First-principles data

We ran HSE06 hybrid DFT on Ni3Cu2Pt (C2/m, No. 12) (remark: doubtful) and found that its ΔH_mix relative to NiPt (R-3m) and NiCu (R-3m) is -109.8 meV/atom.